Calculated properties

PBEsol gives monoclinic Pb2 S4 Si1 (P21/m, monoclinic) (remark: doubtful: two programs disagree under PBEsol) a hole mass (harmonic mean over directions) of 0.545 m_e.
r2SCAN gives trigonal Al4 Ga1 In1 P6 (P3m1, trigonal) ((0001) plane strained biaxially by -3%, remaining dimensions unchanged) a mean distance to the nearest neighbour of 2.341 Å, a shortest distance from In to its first shell of neighbours of 2.440 Å and a longest distance from In to its first shell of neighbours of 2.509 Å.
r2SCAN gives trigonal C3 Hf1 Ti2 (P-3m1, trigonal) (P = 10 GPa) a density of states within about 0.4 eV of the Fermi level of 0.118 states/eV per atom.
PBEsol predicts that rhombohedral Au1 Cs3 K2 Sb2 (R-3m, rhombohedral) (remark: without LO-TO splitting) has a highest zone-center phonon frequency of 164 cm⁻¹.